DFT results

Q: What does DFT-HSE06 give for Zn5Se2Te3 (#44)?
A: The E_form is -0.70 eV per atom.

Task: estimate the SevenNet-l3i5 (machine-learned potential) result for CdSn5TeS5 (Cm).
Answer: E_form -0.40 eV per atom

Q: What does DFT (LDA) give for Sc4NS (#12) (remark: doubtful: it includes the strain energy of another functional's geometry)?
A: The E_form is -1.49 eV per atom.

Q: What does DFT-HSE06 give for PtIrBaO6 (#149)?
A: The E_form is -1.13 eV per atom.